Calculated properties

The reaction [C3H4F3S]* + HfCl4 → Cl* + [C3H4F3S]HfCl3 at a full inhibitor layer of CF3C2H4SH (bound by CF3C2H4SH → C3H4SF3* + ½ H2; 6.1 per nm²) on pristine Cu(111) (1.48 nm² slab cell, gas phase at 10 Pa) was studied in transition-state theory on r2SCAN+rVV10 (remark: not checked against measurements; a higher saddle may lie on the way; a surface atom is drawn up, over an unknown barrier; an inhibitor lifts off the surface, over an unknown barrier; from a constrained structure, not a true saddle; the products lie above the transition state; the separated products may be too high; with estimated vibrations), where its log10 of the net rate per site in s⁻¹, ignoring competing reactions (150 °C) equals -30.9, its log10 of the net rate per site in s⁻¹, ignoring competing reactions (250 °C) equals -24.1 and its log10 of the net rate per site in s⁻¹, ignoring competing reactions (350 °C) equals -20.0. The reaction Ru(PhEt)* + H2 → RuH(PhEt·H)* on amorphous MoO3 with 4.1 OH per nm² (a model of molybdenum's native oxide), carrying the product of Ru(PhEt)(Et-chd) → Ru(PhEt)* + Et-chd (surface cell area 1.46 nm²) was studied in HSE06-D3(BJ)//r2SCAN+rVV10 (remark: not checked against measurements; a lower path may exist; an approximate top, which may be no true saddle; one patch of a glass that a learned potential made; the precursor's own reaction is doubtful), where its transition-state energy (relative to the separated reactants) equals 0.72 eV. Within transition-state theory on r2SCAN+rVV10, the reaction C2H5S2* + H* → ethanedithiol at a full inhibitor layer of 1,2-ethanedithiol (bound by ethanedithiol + OH* → C2H5S2* + H2O; 3.3 per nm²) on non-crystalline HfO2 with 6.7 surface OH groups per square nanometer (surface cell area 1.19 nm²) (remark: this method missed its lab check on layers' densities and losses; one patch of a glass that a learned potential made) is found to have a Arrhenius activation energy of the forward reaction (250 °C) of 0.72 eV, a log10 of the prefactor of the forward reaction in s⁻¹ (250 °C) of 13.7, a log10 of the rate constant of the forward reaction in s⁻¹ (250 °C) of 6.7, a log10 of the reverse rate constant in s⁻¹ (250 °C) of 11.6, a Arrhenius activation energy of desorption of the gaseous product (250 °C) of 1.08 eV and a log10 of the prefactor of desorption of the gaseous product in s⁻¹ (250 °C) of 17.1. The reaction Hf(NMe2)4 → Hf(NMe2)3* + NMe2* (Hf(NMe2)4 = tetrakis(dimethylamido)hafnium) at a full inhibitor layer of aniline (bound by aniline → C6H6N* + ½ H2; 3.4 per nm²) on bare WC(0001) with an outermost W layer (0.88 nm² slab cell, gas phase at 10 Pa) was studied in transition-state theory on r2SCAN+rVV10 (remark: not checked against measurements; crowded by its periodic images; from a constrained structure, not a true saddle; the final products' energy is unknown; the layer has a lower form; with estimated vibrations), where its log10 of the net rate per site in s⁻¹, ignoring competing reactions (150 °C) equals -73.8, its log10 of the net rate per site in s⁻¹, ignoring competing reactions (250 °C) equals -61.0 and its log10 of the net rate per site in s⁻¹, ignoring competing reactions (350 °C) equals -52.3. The initial uptake of bis(ethylcyclopentadienyl)ruthenium with no inhibitor on bare Ru(10-10) versus methylated amorphous SiO2 (a model of SiOCH), with 2.8 Si-CH3 and 1.4 OH per nm² (precursor at 10 Pa) was studied in transition-state theory on optB88-vdW//r2SCAN+rVV10 (no better than guessing on published processes) (remark: r2SCAN+rVV10 missed its lab check on sticking probabilities; first steps on ideal surfaces, not a film's selectivity; one patch of a glass that a learned potential made; the slab may have a lower form; this approach missed its lab check on selectivity; uptake on Ru(10-10) may be too high; uptake on SiOCH may be too high), where its log10 of the uptake rate on Ru(10-10) over that on SiOCH (250 °C) equals 14.7 and its log10 of the uptake rate on Ru(10-10) over that on SiOCH (350 °C) equals 12.4. Within rev-vdW-DF2//r2SCAN+rVV10, the reaction O-H* + MoO2(acac)2 → O-MoO2(acac)* + Hacac (MoO2(acac)2 = bis(acetylacetonato)dioxomolybdenum) at a full inhibitor layer of acetic acid (bound by AcOH + OH* → C2H3O2* + H2O; 5.4 per nm²) on non-crystalline Al2O3 with 7.2 surface OH groups per square nanometer (surface cell area 1.11 nm²) (remark: not checked against measurements; crowded by its periodic images; one patch of a glass that a learned potential made; the inhibitors move aside, over an unknown barrier; the reference layer relaxed to a lower form; the slab has a lower form) is found to have an activation barrier (from the adsorbed state) of 2.74 eV. The reaction N-H* + Ru(EtCp)2 → N-Ru(EtCp)* + EtCpH (Ru(EtCp)2 = bis(ethylcyclopentadienyl)ruthenium) at a full inhibitor layer of pinacolborane (bound by HBpin + H* → BC6H12O2* + H2; 1.7 per nm²) on amorphous Si3N4 surface with 4.3 NH2 nm⁻² and 4.3 NH nm⁻² (1.16 nm² slab cell, gas phase at 10 Pa) was studied in transition-state theory on r2SCAN+rVV10 (remark: not checked against measurements; its edge-sharing tetrahedra may be unusually reactive; one patch of a glass that a learned potential made; the slab has a lower form; with estimated vibrations), where its Arrhenius activation energy of the reaction from the adsorbed state (250 °C) equals 2.50 eV, its log10 of the prefactor of the reaction from the adsorbed state in s⁻¹ (250 °C) equals 12.9, its log10 of the rate constant of the reaction from the adsorbed state in s⁻¹ (250 °C) equals -11.2, its log10 of the reverse rate constant in s⁻¹ (250 °C) equals 9.7, its Arrhenius activation energy of desorption of the gaseous product (250 °C) equals 1.06 eV and its log10 of the prefactor of desorption of the gaseous product in s⁻¹ (250 °C) equals 18.4. Within transition-state theory on rev-vdW-DF2//r2SCAN+rVV10, the reaction MoCl5 → MoCl4* + Cl* at a full inhibitor layer of butanethiol (bound by BuSH → C4H9S* + ½ H2; 7.0 per nm²), less one molecule per cell, on pristine Rh(111) (0.99 nm² slab cell, gas phase at 10 Pa) (remark: not checked against measurements; an inhibitor lifts off the surface, over an unknown barrier; each molecule is taken to wait as the bound ion; from a constrained structure, not a true saddle; includes a rearrangement of the surface; its electronic state is in doubt; r2SCAN+rVV10's magnetism here may be an artefact; the adsorbed precursor is ionized, so this holds only at about one per cell; the inhibitors move aside, over an unknown barrier; the reference layer relaxed to a lower form; the top may be a constrained point on the way into the layer; with estimated vibrations) is found to have a log10 of the net rate per site in s⁻¹, ignoring competing reactions (250 °C) of -26.3, a log10 of the net rate per site in s⁻¹, ignoring competing reactions (400 °C) of -20.6 and a log10 of the net rate per site in s⁻¹, ignoring competing reactions (550 °C) of -17.0. Within transition-state theory on optB88-vdW//r2SCAN+rVV10, Mo(CO)6 adsorbed on a full inhibitor layer of N,N-dimethylaniline (bound by PhNMe2 → C8H10N* + ½ H2; 2.2 per nm²), less one molecule per cell, on TiN (100), bare (surface cell area 1.78 nm²) (remark: not checked against measurements; its electronic state is in doubt; with estimated vibrations) is found to have a Arrhenius activation energy of molecular desorption (250 °C) of 1.55 eV, a log10 of the rate constant of molecular desorption in s⁻¹ (150 °C) of 0.5, a log10 of the rate constant of molecular desorption in s⁻¹ (250 °C) of 4.0 and a log10 of the rate constant of molecular desorption in s⁻¹ (350 °C) of 6.4. Within r2SCAN+rVV10, the reaction Hf(NMe2)4 → C8H23HfN4* + H* (by C-H scission; Hf(NMe2)4 = tetrakis(dimethylamido)hafnium) at a full inhibitor layer of (3-aminopropyl)triethoxysilane (bound by APTES → SiC7H18NO2* + C2H5O*; 1.3 per nm²) on pristine W(110) (surface cell area 1.48 nm²) (remark: not checked against measurements; a product has no bond to the surface, and might desorb; the reference layer relaxed to a lower form) is found to have a reaction energy (from the separated reactants to the adsorbed products) of 0.14 eV. Within transition-state theory on optB88-vdW//r2SCAN+rVV10, H2 adsorbed on a full inhibitor layer of 3-hexyne (bound by hexyne → C6H9* + ½ H2; 3.0 per nm²) on pristine Pt(111) (1.67 nm² slab cell, gas phase at 10 Pa) (remark: r2SCAN+rVV10 missed its lab check on layers' densities and losses) is found to have a log10 of the equilibrium fractional coverage by the intact molecule, ignoring reactions (250 °C) of -6.9. Within rev-vdW-DF2//r2SCAN+rVV10, the reaction O-H* + Mn(iPr-amd)2 → O-Mn(iPr-amd)* + HiPr-amd (Mn(iPr-amd)2 = bis(N,N'-diisopropylacetamidinato)manganese) on model SiOCH: methylated a-SiO2, 2.8 Si-CH3 nm⁻², 1.4 OH nm⁻² (surface cell area 1.45 nm²) (remark: not checked against measurements; one patch of a glass that a learned potential made; the slab may have a lower form) is found to have a reaction energy (from the separated reactants to the adsorbed products) of -1.80 eV, a reaction energy (from the separated reactants to the separated products) of -0.33 eV and a desorption energy of the gaseous product of 1.47 eV. MoCl5 adsorbed on a full inhibitor layer of aniline (bound by aniline → C6H6N* + H*; 3.6 per nm²) on unpassivated (111)-oriented CoSi2 with a terminal Si-Co-Si trilayer (surface cell area 1.10 nm²) was studied in transition-state theory on optB88-vdW//r2SCAN+rVV10 (remark: not checked against measurements; the adsorbed precursor is ionized, so this holds only at about one per cell; with estimated vibrations), where its Arrhenius activation energy of molecular desorption (400 °C) equals 1.10 eV, its log10 of the rate constant of molecular desorption in s⁻¹ (250 °C) equals 6.2, its log10 of the rate constant of molecular desorption in s⁻¹ (400 °C) equals 8.6 and its log10 of the rate constant of molecular desorption in s⁻¹ (550 °C) equals 10.1. The reaction C4H9S* + H* → BuSH at a full inhibitor layer of butanethiol (bound by BuSH + OH* → C4H9S* + H2O; 5.8 per nm²) on hydroxylated hexagonal La2O3(0001), with 10.0 OH per nm² (1.20 nm² cell) was studied in transition-state theory on optB88-vdW//r2SCAN+rVV10 (remark: r2SCAN+rVV10 missed its lab check on layers' densities and losses; the slab has a lower form; the surface has many forms, and lower ones may exist), where its Arrhenius activation energy of the forward reaction (250 °C) equals 0.55 eV, its log10 of the rate constant of the forward reaction in s⁻¹ (250 °C) equals 7.6, its log10 of the reverse rate constant in s⁻¹ (250 °C) equals 11.5, its Arrhenius activation energy of desorption of the gaseous product (250 °C) equals 0.87 eV and its log10 of the rate constant of desorption of the gaseous product in s⁻¹ (250 °C) equals 9.5. The reaction [C8H20NSi]* + Hf(NMe2)4 → NMe2* + [C8H20NSi]Hf(NMe2)3* (Hf(NMe2)4 = tetrakis(dimethylamido)hafnium) at a full inhibitor layer of butyl(dimethylamino)dimethylsilane (bound by SiMe2(nBu)(NMe2) → SiC8H20N* + ½ H2; 1.9 per nm²), less one molecule per cell, on pristine Ru(0001) (1.57 nm² slab cell, gas phase at 10 Pa) was studied in transition-state theory on optB88-vdW//r2SCAN+rVV10 (remark: not checked against measurements; from a constrained structure, not a true saddle; the product can fall back, so it assumes a further step that takes 1 s; with estimated vibrations), where its log10 of the net rate per site in s⁻¹, ignoring competing reactions (150 °C) equals -16.8, its log10 of the net rate per site in s⁻¹, ignoring competing reactions (250 °C) equals -13.8 and its log10 of the net rate per site in s⁻¹, ignoring competing reactions (350 °C) equals -14.2. Within HSE06-D3(BJ)//r2SCAN+rVV10, bis(ethylcyclopentadienyl)ruthenium adsorbed on a full inhibitor layer of (dimethylamino)trimethylsilane (bound by SiMe3(NMe2) + H* → SiC3H9* + C2H7N; 2.8 per nm²) on hydroxylated wurtzite ZnO(0001) (5.6 bridging OH/nm²) (surface cell area 1.44 nm²) (remark: not checked against measurements; the polar slab has an unscreened field) is found to have a molecular adsorption energy (negative if bound) of -0.55 eV.